Task: estimate the r2SCAN result for an O atom (bonded to 1 In, 2 Ga and 1 Zn; 3.86 Å from the defect) at interstitial H (charge -1; as H on metal; nearest metals Ga at 1.7 Å, Ga at 1.9 Å, Ga at 2.8 Å, Ga at 2.9 Å and In at 3.3 Å) in a-In–Ga–Zn–O with cation ratio In:Ga:Zn = 3:2:1 (remark: such values missed their lab check; a learned potential made the glass; usually not the lowest form at this charge).
Answer: ¹⁷O quadrupole coupling C_Q (eQV_zz/h) -2.79 MHz and quadrupole asymmetry parameter η 0.72

Task: estimate the r2SCAN result for an O atom (bonded to 4 In; 3.27 Å from the defect) at an O vacancy holding one H (charge +1; as H on metal; the missing O was bonded to 2 In and 2 Zn; nearest metals Zn at 2.2 Å, Zn at 2.3 Å, In at 2.3 Å, In at 2.6 Å and In at 3.0 Å) in amorphous indium-zinc oxide (2:1 In:Zn) (remark: such values missed their lab check; a learned potential made the glass).
Answer: ¹⁷O quadrupole coupling C_Q (eQV_zz/h) -1.56 MHz and quadrupole asymmetry parameter η 0.51

Q: What does HSE06 on r2SCAN geometries give for an O atom (bonded to 1 In, 2 Ga and 1 Zn; 3.68 Å from the defect) at interstitial H (charge -1; as H on metal; nearest metals Ga at 1.5 Å, Ga at 2.6 Å, Ga at 2.8 Å, Ga at 3.4 Å and Zn at 3.4 Å) in a-In–Ga–Zn–O with cation ratio In:Ga:Zn = 1:2:1 (remark: such values missed their lab check; a learned potential made the glass; usually not the lowest form at this charge; includes a lasting rearrangement of the glass)?
A: The ¹⁷O quadrupole coupling C_Q (eQV_zz/h) is 2.09 MHz.

Task: estimate the LAK on r2SCAN geometries result for an O atom (bonded to 3 In; 3.75 Å from the defect) at an O vacancy (charge 0; the missing O was bonded to 4 In; nearest metals In at 1.8 Å, In at 2.1 Å, In at 2.4 Å, In at 2.6 Å and In at 3.8 Å) in a-In–Ga–Zn–O with cation ratio In:Ga:Zn = 3:1:1 (remark: such values missed their lab check; a learned potential made the glass).
Answer: ¹⁷O quadrupole coupling C_Q (eQV_zz/h) 4.86 MHz

Task: estimate the r2SCAN result for an O atom (bonded to 2 In and 2 Zn; 3.28 Å from the defect) at an O vacancy (charge 0; the missing O was bonded to 2 In and 1 Zn; nearest metals In at 1.6 Å, Zn at 1.6 Å, In at 2.1 Å, Zn at 2.9 Å and Zn at 3.2 Å) in amorphous indium-zinc oxide (1:2 In:Zn) (remark: such values missed their lab check; a learned potential made the glass).
Answer: ¹⁷O quadrupole coupling C_Q (eQV_zz/h) -3.28 MHz and quadrupole asymmetry parameter η 0.32

Task: estimate the LAK on r2SCAN geometries result for an O atom (bonded to 1 Ga and 2 Zn at 1.78 to 1.98 Å) in amorphous Ga-Zn oxide (Ga:Zn = 2:1) (defect-free, quenched sample 7) (remark: such values missed their lab check; a learned potential made the glass).
Answer: ¹⁷O quadrupole coupling C_Q (eQV_zz/h) 4.90 MHz

Q: What does LAK on r2SCAN geometries give for an O atom (bonded to 3 In and 1 Ga at 1.90 to 2.35 Å) in amorphous indium-gallium oxide (2:1 In:Ga) (quenched structure 4, no defects) (remark: such values missed their lab check; a learned potential made the glass)?
A: The ¹⁷O quadrupole coupling C_Q (eQV_zz/h) is -2.37 MHz.

Task: estimate the r2SCAN result for an O atom (bonded to 2 In and 2 Zn; 3.28 Å from the defect) at an O vacancy holding one H (charge -1; as H on metal; the missing O was bonded to 1 In and 2 Zn; nearest metals Zn at 1.8 Å, In at 1.9 Å, Zn at 1.9 Å, In at 3.1 Å and Ga at 3.5 Å) in a-In–Ga–Zn–O with cation ratio In:Ga:Zn = 3:1:2 (remark: such values missed their lab check; a learned potential made the glass; it may ionize in a larger cell; metals trap two of the electrons, and in HSE06 such forms are almost never as stable as charge +1).
Answer: ¹⁷O quadrupole coupling C_Q (eQV_zz/h) -2.36 MHz and quadrupole asymmetry parameter η 0.82

Q: What does r2SCAN give for an O atom (bonded to 4 Zn; 2.57 Å from the defect) at an O vacancy holding two H (charge 0; as two H on metals; the missing O was bonded to 4 Zn; nearest metals Zn at 2.0 Å, Zn at 2.1 Å, Zn at 2.4 Å, Zn at 2.8 Å and Zn at 2.9 Å) in amorphous gallium-zinc oxide (1:5 Ga:Zn) (remark: such values missed their lab check; a learned potential made the glass; includes a lasting rearrangement of the glass)?
A: The ¹⁷O quadrupole coupling C_Q (eQV_zz/h) is 2.34 MHz and the quadrupole asymmetry parameter η is 0.76.

Task: estimate the LAK on r2SCAN geometries result for an O atom (bonded to 3 In and 1 Ga; 3.46 Å from the defect) at an O vacancy (charge 0; the missing O was bonded to 2 Ga and 1 Zn; nearest metals Ga at 1.5 Å, Ga at 1.7 Å, Zn at 2.1 Å, Ga at 3.2 Å and In at 3.5 Å) in amorphous In-Ga-Zn oxide (In:Ga:Zn = 10:1:1) (remark: such values missed their lab check; a learned potential made the glass; it may ionize in a larger cell).
Answer: ¹⁷O quadrupole coupling C_Q (eQV_zz/h) 3.37 MHz

Q: What does LAK on r2SCAN geometries give for an O atom (bonded to 1 In, 1 Ga and 2 Zn; 3.96 Å from the defect) at an O vacancy holding one H (charge +1; as H on metal; the missing O was bonded to 1 In, 1 Ga and 1 Zn; nearest metals Ga at 1.9 Å, In at 2.1 Å, Zn at 2.2 Å, Ga at 3.5 Å and Zn at 3.6 Å) in amorphous In-Ga-Zn oxide (In:Ga:Zn = 1:4:1) (remark: such values missed their lab check; a learned potential made the glass)?
A: The ¹⁷O quadrupole coupling C_Q (eQV_zz/h) is -1.86 MHz.

Task: estimate the HSE06 on r2SCAN geometries result for an O atom (bonded to 2 Ga and 1 Zn; 3.82 Å from the defect) at an O vacancy (charge 0; the missing O was bonded to 1 In, 2 Ga and 1 Zn; nearest metals In at 1.6 Å, Ga at 2.0 Å, Zn at 2.1 Å, Ga at 2.2 Å and Zn at 3.6 Å) in amorphous In-Ga-Zn oxide (In:Ga:Zn = 1:3:2) (remark: such values missed their lab check; a learned potential made the glass).
Answer: ¹⁷O quadrupole coupling C_Q (eQV_zz/h) 6.24 MHz

Q: What does LAK on r2SCAN geometries give for an O atom (bonded to 1 In, 1 Ga and 1 Zn; 3.93 Å from the defect) at an O vacancy holding one H (charge -1; as H on metal; the missing O was bonded to 3 In and 1 Zn; nearest metals In at 2.1 Å, In at 2.1 Å, In at 2.4 Å, Zn at 2.4 Å and Zn at 3.0 Å) in InGaZnO4 in the amorphous phase (remark: such values missed their lab check; a learned potential made the glass; it may ionize in a larger cell; metals trap two of the electrons, and in HSE06 such forms are almost never as stable as charge +1)?
A: The ¹⁷O quadrupole coupling C_Q (eQV_zz/h) is 3.24 MHz.

Task: estimate the r2SCAN result for an O atom (bonded to 1 In and 2 Ga; 3.69 Å from the defect) at an O vacancy (charge +2; the missing O was bonded to 2 In and 2 Ga; nearest metals Ga at 2.3 Å, In at 2.4 Å, Ga at 2.4 Å, In at 2.4 Å and Ga at 3.3 Å) in amorphous indium-gallium oxide (1:2 In:Ga) (remark: such values missed their lab check; a learned potential made the glass).
Answer: ¹⁷O quadrupole coupling C_Q (eQV_zz/h) 5.68 MHz and quadrupole asymmetry parameter η 0.38

Q: What does LAK on r2SCAN geometries give for an O atom (bonded to 3 Ga; 3.85 Å from the defect) at interstitial H (charge +1; as a hydroxyl; nearest metals Ga at 2.3 Å, Ga at 2.6 Å, Ga at 2.7 Å, Ga at 2.7 Å and Ga at 2.9 Å) in Ga2O3 in the amorphous phase (remark: such values missed their lab check; a learned potential made the glass)?
A: The ¹⁷O quadrupole coupling C_Q (eQV_zz/h) is 5.51 MHz.

Task: estimate the HSE06 on r2SCAN geometries result for an O atom (neighbours Ga at 1.86 Å (which has 4 O), Ga at 1.89 Å (3 O), In at 2.13 Å (6 O); 2.42 Å from the defect) at an O vacancy holding one H (charge -1; as H on metal; the missing O was bonded to 1 In and 2 Ga; nearest metals Ga at 1.4 Å, Ga at 1.6 Å, In at 2.4 Å, Ga at 2.9 Å and Ga at 3.4 Å) in amorphous indium-gallium oxide (1:5 In:Ga) (remark: such values missed their lab check; a learned potential made the glass; metals trap two of the electrons, and in HSE06 such forms are almost never as stable as charge +1).
Answer: ¹⁷O quadrupole coupling C_Q (eQV_zz/h) -5.42 MHz and quadrupole asymmetry parameter η 0.71

Task: estimate the HSE06 on r2SCAN geometries result for an O atom (bonded to 2 Ga and 1 Zn; 1.74 Å from the defect) at interstitial H (charge -1; as a hydroxyl; nearest metals Zn at 2.4 Å, Zn at 2.5 Å, Ga at 2.6 Å, Ga at 2.7 Å and Zn at 2.7 Å) in amorphous gallium-zinc oxide (1:1 Ga:Zn) (remark: such values missed their lab check; a learned potential made the glass; metals trap two of the electrons; includes a lasting rearrangement of the glass; the sign means little, as η is near 1).
Answer: ¹⁷O quadrupole coupling C_Q (eQV_zz/h) -4.65 MHz

Task: estimate the r2SCAN result for an O atom (bonded to 1 In and 3 Zn; to 1 In and 2 Zn without the defect; 3.13 Å from the defect) at an O vacancy with one H 3.7 Å away (charge -1; as H on metal; the missing O was bonded to 4 Zn; the metals nearest to the vacant site are Zn at 1.3 Å, Zn at 1.7 Å, Zn at 1.7 Å, Zn at 2.8 Å and In at 3.3 Å) in amorphous indium-zinc oxide (1:3 In:Zn) (remark: such values missed their lab check; a learned potential made the glass; it may ionize in a larger cell; metals trap two of the electrons, and in HSE06 such forms are almost never as stable as charge +1; includes a lasting rearrangement of the glass).
Answer: ¹⁷O quadrupole coupling C_Q (eQV_zz/h) 2.17 MHz and quadrupole asymmetry parameter η 0.67

Q: What does HSE06 on r2SCAN geometries give for an O atom (bonded to 3 In and 1 Zn; 2.43 Å from the defect) at an O vacancy holding two H (charge +2; as one H on metal and a hydroxyl; the missing O was bonded to 3 In; nearest metals In at 2.0 Å, In at 2.3 Å, In at 2.7 Å, Zn at 2.8 Å and In at 3.5 Å) in amorphous indium-zinc oxide (5:1 In:Zn) (remark: such values missed their lab check; a learned potential made the glass)?
A: The ¹⁷O quadrupole coupling C_Q (eQV_zz/h) is 2.78 MHz.

Q: What does r2SCAN give for an O atom (bonded to 2 In and 1 Ga; 2.47 Å from the defect) at an O vacancy (charge 0; the missing O was bonded to 3 Ga; nearest metals Ga at 1.5 Å, Ga at 1.6 Å, Ga at 2.4 Å, In at 3.4 Å and Ga at 3.4 Å) in amorphous indium-gallium oxide (1:1 In:Ga) (remark: such values missed their lab check; a learned potential made the glass; the sign means little, as η is near 1)?
A: The ¹⁷O quadrupole coupling C_Q (eQV_zz/h) is 3.73 MHz and the quadrupole asymmetry parameter η is 0.91.

Q: What does HSE06 on r2SCAN geometries give for an O atom (bonded to 1 In and 3 Zn; 3.86 Å from the defect) at interstitial H (charge +1; as a hydroxyl; nearest metals Zn at 2.3 Å, Zn at 2.4 Å, Zn at 2.5 Å, Ga at 2.8 Å and Zn at 2.8 Å) in amorphous In-Ga-Zn oxide (In:Ga:Zn = 1:3:6) (remark: such values missed their lab check; a learned potential made the glass)?
A: The ¹⁷O quadrupole coupling C_Q (eQV_zz/h) is -1.75 MHz.

Task: estimate the r2SCAN result for an O atom (bonded to 1 In, 1 Ga and 1 Zn; to 1 In, 1 Ga and 2 Zn without the defect; 2.23 Å from the defect) at an O vacancy (charge +2; the missing O was bonded to 2 Ga and 1 Zn; nearest metals Ga at 1.7 Å, Ga at 2.3 Å, Zn at 2.5 Å, Ga at 3.4 Å and Zn at 3.7 Å) in a-In–Ga–Zn–O with cation ratio In:Ga:Zn = 2:3:1 (remark: such values missed their lab check; a learned potential made the glass; includes a lasting rearrangement of the glass).
Answer: ¹⁷O quadrupole coupling C_Q (eQV_zz/h) 5.09 MHz and quadrupole asymmetry parameter η 0.33

Task: estimate the HSE06 on r2SCAN geometries result for an O atom (bonded to 2 In and 1 Ga; 3.54 Å from the defect) at an O vacancy (charge 0; the missing O was bonded to 3 In and 1 Zn; nearest metals In at 1.7 Å, Zn at 1.9 Å, In at 2.5 Å, In at 2.6 Å and In at 3.2 Å) in a-In–Ga–Zn–O with cation ratio In:Ga:Zn = 2:1:3 (remark: such values missed their lab check; a learned potential made the glass; includes a lasting rearrangement of the glass).
Answer: ¹⁷O quadrupole coupling C_Q (eQV_zz/h) 5.22 MHz

Q: What does r2SCAN give for an O atom (bonded to 3 Ga; 3.57 Å from the defect) at interstitial H (charge -1; as a hydroxyl; nearest metals Ga at 2.5 Å, Zn at 2.5 Å, Ga at 2.6 Å, Ga at 2.7 Å and Ga at 2.9 Å) in amorphous Ga-Zn oxide (Ga:Zn = 5:1) (remark: such values missed their lab check; a learned potential made the glass; metals trap two of the electrons)?
A: The ¹⁷O quadrupole coupling C_Q (eQV_zz/h) is 6.10 MHz and the quadrupole asymmetry parameter η is 0.37.